Calculated properties

β-Si₃N₄(0001) slab capped with 6.0 NH₂/nm² and 6.0 NH/nm², etch step (*N)2(*NH)SiCl + HCl(g) + H2O(g) → (*N)(*NH)SiCl2 + *NH + H2O(g) (HCl breaking the Si-N back bond (to *N), with H2O as the proton's relay), 1.50 nm² cell
functional: RPBE//r²SCAN+rVV10
remark: r2SCAN+rVV10 missed its lab check on barriers; a higher saddle may lie on the way
ETS (relative to separated reactants): 2.34 eV
ΔE‡_rev (from an intermediate): 0.29 eV

amorphous SiOCN network in which 11% of the atoms are hydrogen (simulation cell Si₄₀O₄₀N₁₈C₁₀H₁₄), reaction Si-N + H2S → Si-SH + H-N of one molecule with one Si-N bond, at one 1.75 Å bond picked for a low product, with the attacked Si bonded to 2 O and 2 N, and the leaving N to 3 Si at angles of 125° and 126° to the bond
functional: rev-vdW-DF2 on r²SCAN+rVV10 geometries
remark: barely checked against measurements; the glass is a bond-switching model; probably about 0.2 eV too low, to judge by coupled cluster on molecules
ETS (vs. free gas + empty glass): 1.09 eV
E_act with respect to the molecule's most favorable state next to the bond: 1.64 eV

a-SiC:H with 42 at.% H (modeled as Si₄₀C₄₄H₆₀), reaction Si-CH3 + HBr → Si-Br + CH4 of one molecule with one Si-CH3 bond, at one 1.89 Å bond picked for a low product, with the attacked Si bonded to 4 C, and the leaving C to 3 H and 1 Si at angles of 104°, 109° and 122° to the bond
functional: rev-vdW-DF2 on r²SCAN+rVV10 geometries
remark: barely checked against measurements; the glass is a bond-switching model; probably about 0.2 eV too low, to judge by coupled cluster on molecules; the highest of 2 saddles; a higher saddle may lie on the way
ETS (vs. free gas + empty glass): 1.61 eV
E_act with respect to the molecule's most favorable state next to the bond: 1.88 eV

a-GeSe, reaction Ge-Se + CH3OH → Ge-OCH3 + H-Se of one molecule with one Ge-Se bond, lowest found in a search over such bonds
functional: PBE0-D3(BJ) on r²SCAN+rVV10 geometries
remark: barely checked against measurements; a learned potential made the glass; probably about 0.2 eV too low, to judge by coupled cluster on molecules; a higher saddle may lie on the way
ETS (vs. free gas + empty glass): 0.54 eV

hydroxylated m-HfO₂(-111) surface bearing 2.3 terminal and 2.3 bridging OH plus 2.3 H₂O per nm², reaction O-H* + GaMe3 → O-GaMe2* + CH4 (first ligand exchange), 1.31 nm² cell
functional: ωB97M-V//r²SCAN+rVV10
remark: r2SCAN+rVV10 missed its lab check on barriers
TS energy vs. separated reactants: -0.22 eV
reverse barrier from the adsorbed products: 2.14 eV

P-doped amorphous SiO2 (PSG) with eight Si atoms for every P atom (simulation cell Si₃₂P₄O₇₄), reaction P=O + HCl → P(Cl)-OH of one molecule with one P=O bond, at one 1.45 Å bond picked as typical, with the attacked P bonded to O at 1.45, O at 1.57, O at 1.57 and O at 1.58 Å, and the double bond's O to 1 P
functional: PBE0-D3(BJ) on r²SCAN+rVV10 geometries
remark: barely checked against measurements; the glass is a bond-switching model; probably about 0.2 eV too low, to judge by coupled cluster on molecules
ETS (vs. free gas + empty glass): 1.13 eV
E_act with respect to the molecule's most favorable state next to the bond: 1.33 eV

B/P co-doped amorphous silica (3 B and 2 P per 14 Si, Si₂₈B₆P₄O₇₅ supercell), reaction Si-O + HBr → Si-Br + H-O of one molecule with one Si-O bond, at one 1.62 Å bond picked for a low transition state, with the attacked Si bonded to 4 O, and the leaving O to 1 B and 1 Si at an angle of 123° to the bond
functional: r²SCAN on r²SCAN+rVV10 geometries
remark: barely checked against measurements; the glass is a bond-switching model; probably about 0.2 eV too low, to judge by coupled cluster on molecules; a higher saddle may lie on the way
ETS (vs. free gas + empty glass): 1.06 eV
E_act with respect to the molecule's most favorable state next to the bond: 1.05 eV

Si(100) 2×1 with both atoms of every dimer bearing one I, etch step (*Si)2(*SiI)SiI + Br(g) → (*Si)2SiIBr + *SiI• (Br• breaking the Si-Si dimer bond), 1.18 nm² cell
functional: r²SCAN+rVV10
remark: this method missed its lab check on barriers; includes the strain of a crowded layer; semilocal DFT tends to lower or remove radicals' barriers; without the halogen atom's spin-orbit coupling
ETS relative to the separated reactants: 0.32 eV

a-La₂Si₂O₇, reaction La-O + NH3 → La-NH2 + H-O of one molecule with one La-O bond, at one 2.43 Å bond picked as typical, with the attacked La bonded to 8 O, and the leaving O to 1 Si and 2 La at angles of 108° and 157° to the bond
functional: PBE0-D3(BJ) on r²SCAN+rVV10 geometries
remark: barely checked against measurements; a learned potential made the glass; other bonds change too; probably about 0.2 eV too low, to judge by coupled cluster on molecules; the search is unsure in glasses with a metal; includes a lasting rearrangement of the glass; a higher saddle may lie on the way
ETS (vs. free gas + empty glass): 1.37 eV

a-ZrSiO₄, reaction Si-O + H2 → Si-H + H-O of one molecule with one Si-O bond, at one 1.59 Å bond picked for a low transition state, with the attacked Si bonded to 4 O, and the leaving O to 1 Si and 1 Zr at an angle of 126° to the bond
functional: r²SCAN+rVV10
remark: barely checked against measurements; a learned potential made the glass; other bonds change too; probably about 0.2 eV too low, to judge by coupled cluster on molecules; the search is unsure in glasses with a metal; the highest of 2 saddles; the attacked bond doesn't fully break
ETS (vs. free gas + empty glass): 1.41 eV
E_act with respect to the molecule's most favorable state next to the bond: 1.34 eV

a-HfAl₂O₅, reaction Hf-O + NH3 → Hf-NH2 + H-O of one molecule with one Hf-O bond, mean over 2 typical bonds
functional: PBE0-D3(BJ) on r²SCAN+rVV10 geometries
remark: barely checked against measurements; a learned potential made the glass; probably about 0.2 eV too low, to judge by coupled cluster on molecules; the search is unsure in glasses with a metal; the molecule may have easier ways to react; at some sites the attacked bond doesn't fully break
ETS (vs. free gas + empty glass): 2.28 eV

otherwise H-terminated diamond (111) surface, reaction NH3(g) → NH2* + H* (dissociative adsorption) at two neighbouring top atoms (bare C and bare C), 0.88 nm² cell
functional: r²SCAN+rVV10
remark: this method missed its lab check on barriers; a spin crossing wasn't calculated; a structure isn't fully relaxed; its electronic state is in doubt
TS energy vs. separated reactants: 0.30 eV

densified non-crystalline SiO₂, reaction Si-O + H2 → Si-H + H-O of one molecule with one Si-O bond, mean over 3 typical bonds
functional: r²SCAN on r²SCAN+rVV10 geometries
remark: barely checked against measurements; the glass is a bond-switching model; probably about 0.2 eV too low, to judge by coupled cluster on molecules; at some sites a higher saddle may lie on the way
ETS (vs. free gas + empty glass): 2.84 eV
E_act with respect to the molecule's most favorable state next to the bond: 2.60 eV

Ge(100)-(2×1) fully covered by OH–Ge–Ge–H dimers, all oriented the same way within the row, etch step (*Ge)2(*GeH)Ge(OH) + HCl(g) → (*Ge)2GeCl(OH) + *GeH2 (HCl breaking the Ge-Ge dimer bond), at the Ge that starts bonded to O at 1.80, Ge at 2.44, Ge at 2.45 and Ge at 2.51 Å, whose 2.51 Å bond breaks, 1.28 nm² cell
functional: rev-vdW-DF2//r²SCAN+rVV10
remark: r2SCAN+rVV10 missed its lab check on barriers; a higher saddle may lie on the way; a lower path may exist
ETS (relative to separated reactants): 0.74 eV
backward barrier: 1.40 eV

a-SiO₂ (1 OH per 6 Si, Si₃₆O₇₅H₆ supercell), reaction Si-OH + CH3OH → Si-OCH3 + H2O of one molecule with one Si-OH bond, at one 1.61 Å bond picked as typical, with the attacked Si bonded to 4 O, and the leaving O to 1 H and 1 Si at an angle of 122° to the bond
functional: PBE0-D3(BJ) on r²SCAN+rVV10 geometries
remark: barely checked against measurements; the glass is a bond-switching model; probably about 0.2 eV too low, to judge by coupled cluster on molecules; the highest of 2 saddles
ETS (vs. free gas + empty glass): 1.16 eV
E_act with respect to the molecule's most favorable state next to the bond: 1.19 eV

amorphous SiBCN network in which 8% of the atoms are hydrogen (simulation cell Si₂₈B₂₄N₅₄C₈H₁₀), reaction B-N + HBr → B-Br + H-N of one molecule with one B-N bond, at one 1.44 Å bond picked as typical, with the attacked B bonded to 2 N and 1 C, and the leaving N to 2 B and 1 Si at angles of 98° and 129° to the bond
functional: PBE0-D3(BJ) on r²SCAN+rVV10 geometries
remark: barely checked against measurements; the glass is a bond-switching model; this glass's gap and easiest reactions may be those of defects; probably about 0.2 eV too low, to judge by coupled cluster on molecules; the attacked bond doesn't fully break
ETS (vs. free gas + empty glass): 2.06 eV
E_act with respect to the molecule's most favorable state next to the bond: 0.25 eV

amorphous Si2N2O with 1.7 NH2, 3.4 OH and 3.4 NH per nm², etch step (*NH)2(*O)SiF + HF(g) + HF(g) → (*NH)(*O)SiF2 + *NH2 + HF(g) (HF breaking the Si-N back bond, with a second HF as the proton's relay), at the Si that starts bonded to F at 1.59, O at 1.64, N at 1.69 and N at 1.71 Å, whose 1.71 Å bond breaks, 1.18 nm² cell
functional: HSE06-D3(BJ)//r²SCAN+rVV10
remark: r2SCAN+rVV10 missed its lab check on barriers; a higher saddle may lie on the way; its edge-sharing tetrahedra may be unusually reactive; one patch of a glass that a learned potential made; one site of one small amorphous model; the saddle covers only a later part of the step; the saddle covers only part of the step; the surface is metastable, as it has a lower form
ETS (relative to separated reactants): -0.69 eV
reverse barrier from the adsorbed products: 0.81 eV

hydroxylated bixbyite Y₂O₃(111) surface with a bridging OH density of 3.1 nm⁻², reaction O-H* + Ti(NMe2)4 → O-Ti(NMe2)3* + HNMe2 (first ligand exchange), 1.94 nm² cell
functional: r²SCAN+rVV10
remark: this method missed its lab check on barriers; a higher saddle may lie on the way
TS energy vs. separated reactants: -1.14 eV
reverse barrier from the adsorbed products: 1.29 eV

amorphous GeSe2, reaction Se-Se + H2 → Se-H + H-Se of one molecule with one Se-Se bond, mean over 2 typical bonds
functional: r²SCAN on r²SCAN+rVV10 geometries
remark: barely checked against measurements; a learned potential made the glass; probably about 0.2 eV too low, to judge by coupled cluster on molecules
ETS (vs. free gas + empty glass): 1.86 eV
E_act with respect to the molecule's most favorable state next to the bond: 1.78 eV

a-Zn₂SiO₄, reaction Zn-O + HF → Zn-F + H-O of one molecule with one Zn-O bond, at one 2.05 Å bond picked as typical, with the attacked Zn bonded to 4 O, and the leaving O to 1 Si and 2 Zn at angles of 104° and 116° to the bond
functional: r²SCAN on r²SCAN+rVV10 geometries
remark: barely checked against measurements; a learned potential made the glass; other bonds change too; probably about 0.2 eV too low, to judge by coupled cluster on molecules; the search is unsure in glasses with a metal
ETS (vs. free gas + empty glass): 0.98 eV
E_act with respect to the molecule's most favorable state next to the bond: 1.11 eV

a-GeS₂, reaction Ge-S + HBr → Ge-Br + H-S of one molecule with one Ge-S bond, at one 2.22 Å bond picked as typical, with the attacked Ge bonded to 4 S, and the leaving S to 2 Ge at an angle of 106° to the bond
functional: r²SCAN+rVV10
remark: barely checked against measurements; a learned potential made the glass; probably about 0.2 eV too low, to judge by coupled cluster on molecules; the highest of 2 saddles
ETS (vs. free gas + empty glass): 0.65 eV
E_act with respect to the molecule's most favorable state next to the bond: 0.99 eV

amorphous Hf2Si2O5N2, reaction Hf-O + NH3 → Hf-NH2 + H-O of one molecule with one Hf-O bond, at one 2.33 Å bond picked as typical, with the attacked Hf bonded to 5 O and 2 N, and the leaving O to 1 Si and 2 Hf at angles of 87° and 108° to the bond
functional: rev-vdW-DF2 on r²SCAN+rVV10 geometries
remark: barely checked against measurements; a learned potential made the glass; other bonds change too; probably about 0.2 eV too low, to judge by coupled cluster on molecules; the search is unsure in glasses with a metal; the attacked bond doesn't fully break
ETS (vs. free gas + empty glass): 1.80 eV

amorphous HfSiO4, reaction Si-O + NH3 → Si-NH2 + H-O of one molecule with one Si-O bond, at one 1.6 Å bond picked for a low transition state, with the attacked Si bonded to 4 O, and the leaving O to 2 Si at an angle of 130° to the bond
functional: PBE0-D3(BJ) on r²SCAN+rVV10 geometries
remark: barely checked against measurements; a learned potential made the glass; probably about 0.2 eV too low, to judge by coupled cluster on molecules; the search is unsure in glasses with a metal; the attacked bond doesn't fully break
ETS (vs. free gas + empty glass): 0.20 eV

a-InGaZnO₄, reaction Ga-O + H2O → Ga-OH + H-O of one molecule with one Ga-O bond, at one 1.84 Å bond picked as typical, with the attacked Ga bonded to 4 O, and the leaving O to 2 Ga and 1 Zn at angles of 115° and 122° to the bond
functional: r²SCAN on r²SCAN+rVV10 geometries
remark: barely checked against measurements; a learned potential made the glass; other bonds change too; probably about 0.2 eV too low, to judge by coupled cluster on molecules; the search is unsure in glasses with a metal; the attacked bond doesn't fully break; a higher saddle may lie on the way
ETS (vs. free gas + empty glass): 1.77 eV

amorphous SrTiO3, reaction Ti-O + NH3 → Ti-NH2 + H-O of one molecule with one Ti-O bond, at one 1.98 Å bond picked for a low transition state and for a low product, with the attacked Ti bonded to 5 O, and the leaving O to 3 Ti and 1 Sr at angles of 96°, 107° and 156° to the bond
functional: r²SCAN on r²SCAN+rVV10 geometries
remark: barely checked against measurements; a learned potential made the glass; other bonds change too; probably about 0.2 eV too low, to judge by coupled cluster on molecules; the search is unsure in glasses with a metal; the attacked bond doesn't fully break
ETS (vs. free gas + empty glass): 0.42 eV
E_act with respect to the molecule's most favorable state next to the bond: 0.17 eV

amorphous SiOC (9 at.% C, no H, modeled as Si₄₂C₁₀O₆₄), reaction Si-O + H2S → Si-SH + H-O of one molecule with one Si-O bond, at one 1.66 Å bond picked as typical, with the attacked Si bonded to 3 O and 1 C, and the leaving O to 2 Si at an angle of 129° to the bond
functional: rev-vdW-DF2 on r²SCAN+rVV10 geometries
remark: barely checked against measurements; the glass is a bond-switching model; probably about 0.2 eV too low, to judge by coupled cluster on molecules; a higher saddle may lie on the way
ETS (vs. free gas + empty glass): 2.41 eV
E_act with respect to the molecule's most favorable state next to the bond: 2.83 eV